DFT results

* the aqueous conversion of [CuF3(H2O)3]⁻ (octahedral, doublet) to [CuF3(H2O)2]⁻ (square pyramidal, doublet), balanced by liquid water: ωB97M-V/SMD//B3LYP-D4 with 12 explicit outer waters and a learned potential's vibrations (remark: not checked against measurements; unsure by about 10 kJ/mol) change in standard Gibbs free energy at 25 °C 1.0 kJ/mol
* amorphous SiO₂ with 4.1 OH groups/nm², N atom (in a molecule with no bond to the surface; bonded to H and 2 Si; accepting an H bond from O, donating an H bond to O) of intact adsorbed SiMe3(NHSiMe3), coverage 0.69 per nm²: r²SCAN ΔSCF on r²SCAN+rVV10 geometries (remark: not checked against measurements; one small patch, and a learned potential made the glass; the surface is metastable, as it has a lower form) core-level N 1s binding-energy shift (relative to N bonded to H and 2 Si in gaseous SiMe3(NHSiMe3)) 0.13 eV, initial-state part of the N 1s shift (relative to N bonded to H and 2 Si in gaseous SiMe3(NHSiMe3)) 0.89 eV, final-state (screening) part of the N 1s shift (relative to N bonded to H and 2 Si in gaseous SiMe3(NHSiMe3)) -0.76 eV
* elementary step CHCHCHCH* + * → CHCHCHC* + H* on Mo(110): harmonic transition-state theory on r²SCAN+rVV10//rev-vdW-DF2 (remark: the same calculation in rev-vdW-DF2 missed its lab check on barriers) 200 °C forward rate constant, log10(k/s⁻¹) 8.5, 300 °C forward rate constant, log10(k/s⁻¹) 9.4, 400 °C forward rate constant, log10(k/s⁻¹) 10.0, lg(k_rev/s⁻¹) at 300 °C, site-normalised, unit coverages 5.0
* an intermediate of the gas-phase ligand exchange Rh(CH2CHCH2)3 + AlCl3 → Rh(CH2CHCH2)2Cl + Al(CH2CHCH2)Cl2, singlet, with both the old and the new bonds: ωB97X-D3(BJ) r_Al–C (bond formed during the reaction) 1.98 angstrom, Mayer bond index of the Al-C bond that the reaction creates 0.95
* the gas-phase dissociative ionization e⁻ + PO2I → POI + O⁺ + 2 e⁻: CCSD(T)//ωB97X-D3(BJ) (remark: not checked against measurements) minimum energy thermochemically required for the reaction at 0 K 18.50 eV
* gaseous SbO(OH)⁻, doublet, anion of: hydroxooxoantimony: ωB97X-D3(BJ) ZPE 0.407 eV
* CuPt₇ (Fm3̄m, no. 225), r2SCAN structure: r²SCAN + SOC + Boltzmann transport with a constant relaxation time (remark: the same calculation in r2SCAN missed its lab check on Hall coefficients for a constant mean free path; the mean Hall coefficient's sign depends on the scattering that is assumed) ordinary Hall coefficient R_0 in the weak-field limit at 295 K (negative for electron-like carriers) 0.002 ×10⁻¹⁰ m³/C
* SiCl(OH)₂⁻ + Cl dissociation channel of electron attachment to an isolated SiCl₂(OH)₂ molecule: r²SCAN-D4//ωB97X-D3(BJ) (remark: not checked against measurements) minimum energy thermochemically required for the reaction at 0 K 3.02 eV
* isolated Na⁰–Mn⁰ atom pair, lowest electronic state found, positive if the Mn end is positive: scalar-relativistic r²SCAN dipole moment μ at an interatomic distance of 2.8 Å -1.33 D
* wurtzite CoO(0001) with 5.7 bridging OH per nm² (a model of cobalt's native oxide) versus amorphous SiO2 with 4.1 OH per nm², initial uptake of MoOF4 with no inhibitor, precursor at 10 Pa: transition-state theory on r²SCAN+rVV10 (no better than guessing on published processes) (remark: this method missed its lab check on sticking probabilities; first steps on ideal surfaces, not a film's selectivity; one patch of a glass that a learned potential made; the slab has a lower form; this approach missed its lab check on selectivity; uptake on oxidised Co may be too high) log₁₀(r(oxidised Co)/r(SiO₂)), T = 250 °C 0.0, log₁₀(r(oxidised Co)/r(SiO₂)), T = 400 °C 0.5, log₁₀(r(oxidised Co)/r(SiO₂)), T = 550 °C 0.8
* lithium- and hafnium-codoped wurtzite GaN, with 8.33% and 16.7% of cation sites occupied, respectively, stress-free, one quasi-random Ga36Hf8Li4N48 cell: HSE (remark: not checked against measurements) a-axis lattice constant 3.267 angstrom, unit-cell edge c 5.188 angstrom
* clean TiN(100) surface, bis(tert-butylimido)bis(dimethylamido)molybdenum adsorbed on a full inhibitor layer of aniline (bound by aniline → C6H6N* + ½ H2; 4.5 per nm²), 1.78 nm² cell, gas at 10 Pa: transition-state theory on r²SCAN+rVV10 (remark: not checked against measurements; its electronic state is in doubt; with estimated vibrations) log10 of the equilibrium site occupancy (fraction of sites) by the intact molecule at 250 °C, neglecting reactions -9.8
* single V atom on defective monolayer h-BN (free-standing, 4-atom vacancy: one N and its three first neighbours), where it lands, in a periodic sheet of 68 atoms: HSE06+rVV10 on r²SCAN+rVV10 geometries HOMO energy relative to the vacuum level on the atom's side -6.22 eV, E_LUMO vs. vacuum level on the side with the atom -5.36 eV
* O-vacancy defect near the interface of an amorphous SiO₂ film on amorphous InGaZnO₄ (model #2), 5.7 Å into the amorphous SiO2 from interface 2, at a site bonded to 2 Si: HSE (remark: one site in one model; a metastable level; not converged with the cell's size; this method missed its lab check; includes rebonding) ΔQ = (Σ m_i ΔR_i²)^½ between charge states +1 and 0 16.6 amu^½ Å
* Ti-site-substituted SrTiO₃ in the perovskite structure (1 Zr per 4 f.u.), (110) film at -2% biaxial strain, space group P1: r²SCAN+rVV10 (remark: not checked against measurements; for one orientation of the dopants) effective co-ordination number of zirconium 6, maximum displacement of zirconium atoms from their ideal sites 0.02 angstrom, average bond length at the Ti sites 1.940 angstrom, smallest nearest-neighbor distance around Ti 1.883 angstrom, effective co-ordination number of titanium 5.8, maximum displacement of titanium atoms from their ideal sites 0.11 angstrom
* aluminum (Fm3̄m, no. 225), substitutional V on the Al site at the (111) intrinsic stacking fault: RPBE on r²SCAN geometries (remark: not checked against measurements; the reference site may not be converged; this method finds another magnetic state) ΔE_seg (site adjacent to the fault plane, nearest position, negative = segregation favored) 0.024 eV, minimum segregation energy among sites near the fault, negative if attractive -0.032 eV
* a-InGaZnO₄ model prepared by cooling at 270 K/ps, O atom (of a hydroxyl; neighbours Zn at 2.09 Å (which has 4 O), In at 2.28 Å (6 O), In at 2.52 Å (6 O); H at 0.977 Å; 0.98 Å from the defect) at interstitial H (charge +1; as a hydroxyl; nearest metals Zn at 2.4 Å, Zn at 2.6 Å, In at 2.7 Å, Ga at 3.0 Å and In at 3.0 Å): r²SCAN ΔSCF (remark: a learned potential made the glass; includes a lasting rearrangement of the glass; without the cell's charged background, about 0.2 eV higher per unit of positive charge) core-electron binding energy shift ΔCEBE of O 1s from the O mean in the defect-free film 0.84 eV
* wurtzite AlN (P63mc), As on N's site, charge +2, spin 1, about Cs symmetry, nucleus: Al with 3 N at 1.83 to 1.85 Å and 1 As at 2.37 Å, 2.37 Å from the atom with the most spin, mean of 2 alike: PBEsol on HSE06 geometries ²⁷Al nuclear quadrupole coupling constant (NQCC) 15.7 MHz, spin density integrated over the atom's Voronoi cell 0.070 electrons
* B20 cobalt monosilicide, Y_Co defect: GGA-PBEsol (remark: not checked against measurements) defect relaxation volume 19.6 Å^3, formation energy sensitivity to equibiaxial tensile strain in the (001) plane, ∂E_form/∂ε -360 meV/%, strain derivative of the defect formation energy under uniaxial tension along [100] -129 meV/%
* 4H-silicon carbide, Siᵢ defect, net spin 0 μB at charge +4 and 1 μB at charge +3, in a metastable form at charge +4: r²SCAN (remark: one charge is never the lowest (negative U); one charge would lose its carrier to a band; such barriers missed their lab check, and real ones can be far lower) classical thermal barrier for hole capture from the 1D configuration-coordinate model, starting charge state +3 0.35 eV, ΔE_b for h⁺ capture (Marcus), initial charge state +3 0.35 eV
* nitrogen on the oxygen site near the interface of a-Al₂O₃ on a-InGaZnO₄, 0.2 Å into the amorphous InGaZnO4 from interface 1: TASK (remark: one site in one model; shallow levels aren't counted; includes a wider rearrangement of the stack) most stable defect charge state with the Fermi energy at the amorphous InGaZnO₄ valence-band edge 4 e, thermodynamically stable charge state for E_F at the a-InGaZnO₄ CBM -1 e
* wurtzite Al₀.₆₇Sc₀.₃₃N(0001) film sandwiched between two Pt(111) electrodes under short-circuit boundary conditions, 8 cation planes thick, ordered alloy with zigzag chains of the rarer cation, fcc Pt strained to fit the film, abrupt single-domain model, with Si in place of all the outermost cations at its top interface, polarized away from the top interface, planes counted from the interface that the polarization points away from: r²SCAN+rVV10 (remark: not checked against measurements) DOS at the Fermi level in cation layer 7 0.0095 per eV per cation, DOS at the Fermi level in cation layer 8 0.017 per eV per cation
* Ru(cyclo[CH2CHCHCHCHCH])(C6H6) adsorbed on Al-terminated RuAl(100): RPBE//rev-vdW-DF2 (remark: the same calculation in rev-vdW-DF2 missed its lab check; some starts fell apart, so it may be short-lived) formation energy relative to Ru(s), CH₄(g) and H₂(g) 15.23 eV
* an isolated pair of neutral Ar and Re atoms, lowest electronic state found, positive if the Re end is positive: scalar-relativistic r²SCAN dipole moment μ at an interatomic distance of 0.3 Å -1.92 D, dipole moment μ at an interatomic distance of 0.35 Å -3.34 D, dipole moment μ at an interatomic distance of 0.4 Å -2.41 D, dipole moment μ at an interatomic distance of 0.45 Å -2.35 D, dipole moment μ at an interatomic distance of 0.5 Å -2.29 D, dipole moment μ at an interatomic distance of 0.6 Å -1.71 D